DFT results

## BaSr4Au2O8 (space group I4/mmm), V on Sr's site
r2SCAN with HSE06 band edges results
N_unpaired (q = +3): 0.00
N_unpaired (q = +1): 0.00
N_unpaired (q = 0): 1
N_unpaired (q = -1): 0.00
N_unpaired (q = -3): 0.00